When an I atom (bonded to Si; accepting an H bond from O; one of 3 alike) of intact adsorbed SiI4 on non-crystalline Al2O3 carrying 7.2 OH per nm² of surface (at a coverage of 0.90/nm²) is calculated with PBEsol ΔSCF on r²SCAN+rVV10 geometries (remark: not checked against measurements; one small patch, and a learned potential made the glass; the surface is metastable, as it has a lower form; at best metastable, as a reacted form is lower), the I 3d5/2 binding energy minus that of I bonded to Si in gaseous SiI4 is -2.11 eV. We ran PBEsol ΔSCF on r²SCAN+rVV10 geometries on an I atom (in ITi; bonded to Ti) of reacted TiI4 (split into ITi (on O and Ru) and 3 × I (on Ru)) on Ru(0001) with a quarter monolayer of atomic oxygen adsorbed at hcp hollows in a (2×2) arrangement (at a coverage of 0.99/nm²) (remark: not checked against measurements; other products may be lower) and found that its core-level I 3d5/2 binding-energy shift (relative to I bonded to Ti in gaseous titanium tetraiodide, after adding the adsorbate-free surface's work function) is -1.79 eV.